First-principles data

BaSr7Cu8F32 (barium strontium copper fluoride) [I422]; r²SCAN+U; calculated band gap with spin-orbit coupling 3.69 eV
Ba-Ga-Sn compound Ba2Ga7Sn [P4mm]; r²SCAN+rVV10; volume 23.3 Å³/atom
Sn3SbTe2 [Pnma]; r²SCAN+rVV10; elongation of the equilibrium shape 1.02; flatness of the equilibrium shape 1.11; share of the equilibrium shape on its main form of face 26 %; mean surface energy of the equilibrium shape 0.42 J/m²; formation energy of a 5 nm particle -0.072 eV per atom; sphericity of the equilibrium shape 0.95
BiBO3 [P21/c]; HSE06; calculated band gap 4.35 eV
In12OsV3O28 (indium osmium vanadium oxide) [Imm2]; r²SCAN; volume 12.1 Å³/atom
Ti3N [R-3c]; r²SCAN+rVV10; magnetic moment 0.00 μB/atom
Y2AsO [R-3m]; r²SCAN; volume 18.9 Å³/atom
Hf4CuSi4 (hafnium copper silicide) [C2/m], (11-2) facet; r²SCAN; work function 4.41 eV